gaseous PtHMe3⁺, doublet, cation of: hydridotrimethylplatinum | ωB97X-D3(BJ) | ∠(C–Pt–H)_max 100 °